First-principles data

Q: What does r2SCAN give for N substituting for O (4-fold site) in M'-YTaO4 in P2/c (1 in 16)?
A: The net magnetic moment of the simulation cell (spin only) is 1 Bohr magnetons and the maximum site-projected spin moment is 0.528 Bohr magnetons.

Q: What does r2SCAN+rVV10 give for a Zr<sub>V</sub><sup>×</sup> center in tetragonal ZrVF<sub>6</sub> in I4/mmm, no. 139 (32-atom cell)?
A: The calculated occupied-unoccupied gap is 0.000 eV.

Task: estimate the r2SCAN result for a P<sub>Al</sub><sup>×</sup> center (site 8 of 8) in monoclinic Al<sub>12</sub>P<sub>9</sub>Sb<sub>2</sub>As in Cm, no. 8 (24-atom cell).
Answer: average outward displacement of the defect's nearest neighbors 0.047 Å and largest displacement magnitude among host-lattice atoms 0.137 Å

Q: What does PBEsol give for a V<sub>Se</sub><sup>×</sup> center (site 1 of 4) in rhombohedral ordered Cd<sub>0.75</sub>Hg<sub>0.25</sub>Se in R3m, no. 160 (32-atom cell, from the pure elements)?
A: The ΔE<sub>f</sub> is 2.76 eV.